Computed values

A pair made of Zr substituting for Hf and a native O interstitial in hafnium oxide (HfO2) [No. 29] (charge +1, spin 1/2, about C1 symmetry, nucleus: O with 2 Hf at 2.06 to 2.10 Å and 1 Zr at 2.18 Å, 3.4 Å from the atom with the most spin) was studied in DD-PBE0 on HSE06 geometries (remark: this charge is never the stable one; the electron may be partly the host's own), where its ¹⁷O isotropic hyperfine coupling constant equals -4.10 MHz, its ¹⁷O anisotropic HFCC A_aniso (A∥ = A_iso + 2A_aniso) equals -4.05 MHz, its CQ(¹⁷O) equals 1.74 MHz and its integrated spin magnetization in the atom's Voronoi volume equals 0.022 electrons. Within DFT-HSE06, N on O's site next to Si on Al's site in theta-Al2O3 [C2/m] (charge +1, spin 1/2, on the Al site with 4 O at a mean 1.77 Å and the O site with 3 Al at a mean 1.79 Å, about C1 symmetry, nucleus: O with 3 Al at 1.77 to 1.88 Å, 2.58 Å from the atom with the most spin) is found to have a ¹⁷O isotropic hyperfine coupling constant of -22.3 MHz, a ¹⁷O anisotropic HFCC A_aniso (A∥ = A_iso + 2A_aniso) of -11.5 MHz, a CQ(¹⁷O) of 2.83 MHz, an asymmetry of the EFG tensor of 0.42, an integrated spin magnetization in the atom's Voronoi volume of 0.065 electrons and a s contribution to the site's PAW-sphere spin magnetisation of 0.003 electrons.